r2SCAN+rVV10 on rev-vdW-DF2 geometries predicts that an ordered monolayer of the alkyne C6H10 (R-C≡CH → RCC* + ½ H2, R = butyl) on clean Cu(111) single-crystal surface (remark: not checked against measurements; a small difference, which magnifies errors) has a grafting energy per additional molecule between grafting densities of 3.64 and 4.55 nm⁻² (negative = favourable) of -0.7 eV and a grafting energy per additional molecule between grafting densities of 4.55 and 5.21 nm⁻² (negative = favourable) of -1.5 eV.
scalar-relativistic MP2 predicts that an isolated pair of neutral Fe and La atoms (lowest electronic state found, relative to the separate atoms) (remark: not checked against measurements) has an interatomic potential at 1 Å of 133.1 eV, an interatomic potential at 1.1 Å of 77.47 eV and an interatomic potential at 1.2 Å of 44.28 eV.
r2SCAN predicts that an In atom (neighbours O at 2.01, 2.06, 2.09, 2.27 and 2.54 Å; nearest metal Ga at 3.30 Å; 3.92 Å from the defect) at an O vacancy holding one H (charge 0; as H on metal; the missing O was bonded to 1 In and 2 Ga; nearest metals In at 1.6 Å, Ga at 2.0 Å, Ga at 2.7 Å, Ga at 3.5 Å and In at 3.7 Å) in indium gallium oxide (amorphous, 1 In per 1 Ga) (remark: not checked against measurements; a learned potential made the glass; this method's Ga and In couplings were 30 to 70% too small in two measured radicals; the isotropic part lacks core polarization; this form is never the stable one in HSE06) has an isotropic hyperfine interaction with the indium-115 nucleus of 66.0 MHz, a ¹¹⁵In hyperfine interaction along the principal axis of weakest coupling of 63.9 MHz, a principal value of A(¹¹⁵In) with the second-largest magnitude of 64.2 MHz and a largest-magnitude principal value of the ¹¹⁵In hyperfine tensor of 70.0 MHz.
LAK on r2SCAN geometries predicts that a Zn atom (neighbours O at 1.87, 1.93, 2.01 and 2.03 Å; nearest metal Zn at 2.97 Å; 4.43 Å from the defect) at an O vacancy (charge +1; the missing O was bonded to 1 In, 1 Ga and 1 Zn; nearest metals Ga at 1.7 Å, In at 2.3 Å, Zn at 2.4 Å, In at 2.9 Å and Zn at 3.2 Å) in amorphous mixed oxide of indium, gallium and zinc in the atomic proportions 4:2:3 (remark: a learned potential made the glass; it may ionize in a larger cell; this form is never the stable one in HSE06) has an atomic s spin population ρs in the PAW sphere of 0.003 electrons, a p-orbital spin population in the atom's PAW sphere of 0.002 electrons and a d-orbital spin population in the atom's PAW sphere of 0.002 electrons.